DFT results

When LuTa4Re3Os2 (space group R-3m) (species: O2) is calculated with r2SCAN, the negative of the reaction energy for O2 uptake is 11.81 eV per molecule and the gravimetric O2 uptake in the first step is 0.4 %.
When In5Al7N7 (space group P3m1) (species: O2) is calculated with r2SCAN, the negative of the reaction energy for O2 uptake is 6.94 eV per molecule and the gravimetric O2 uptake in the first step is 13.9 %.